Q: What does SG4 give for the Cu4Mo (110) surface (I4/mmm, #139) (thickness t = 7.2 Å)?
A: The calculated energy band gap is 0.00 eV.

Q: What does DFT (r2SCAN) give for the Mo2W3V3 (010) surface (Immm, #71) (thickness t = 6.5 Å)?
A: The average distance from each atom to its closest neighbor is 2.637 Å, the film thickness (nucleus to nucleus) is 4.346 Å and the shortest interatomic contact is 2.618 Å.

Task: estimate the r2SCAN+rVV10 result for the orthorhombic ruthenium diboride (100) surface (thickness t = 8.6 Å).
Answer: electron work function 5.12 eV

Q: What does rMS-RPBEl give for La5Ag4 (C2/m)?
A: The electronic density of states near the Fermi level (within about 0.2 eV) is 1.234 states/eV per atom.